DFT results

| formula | space group | case | functional | remark | E_form [eV] |
|---|---|---|---|---|---|
| ordered Sc0.5In0.5N | P3m1 | neutral indium vacancy defect, under -2% of biaxial strain in the (0001) plane, 36-atom cell, from the pure elements | MACE-MPA-0 (machine-learned potential) | - | 3.30 |
| ordered WS1.25Se0.75 | P1 | neutral tungsten vacancy defect (site 1 of 4), 24-atom cell, from the pure elements | DFT-LDA | doubtful: it includes the strain energy of another functional's geometry | 5.37 |
| ordered Sn0.2Si0.8C | R3m | neutral carbon vacancy defect (site 2 of 5), 30-atom cell, from the pure elements | PET-OMAD-S (machine-learned potential) | - | 3.67 |
| Pt3S2Se6Sn | P3m1 | neutral sulfur vacancy defect (next to 3 Sn), 36-atom cell, from the pure elements | optB88-vdW | doubtful: it includes the strain energy of another functional's geometry | 1.27 |
| CHfNNb | P4/mmm | neutral niobium on the hafnium site, 32-atom cell, from the pure elements | DFT (PBE) | - | 1.22 |
| ordered Cs0.5Rb0.5H | R-3m | neutral cesium vacancy defect, 28-atom cell, from the pure elements | DFT (PBE) | - | 2.47 |
| ordered CdS0.5Se0.5 | P-4m2 | neutral sulfur on the selenium site, under +3% of biaxial strain in the (001) plane, 32-atom cell, from the pure elements | DFT (PBEsol) | - | -0.12 |
| Pt3Sc2Si2 | Pbam | neutral platinum vacancy defect (4-fold site), 28-atom cell, from the pure elements | DFT (PBE) | - | 2.78 |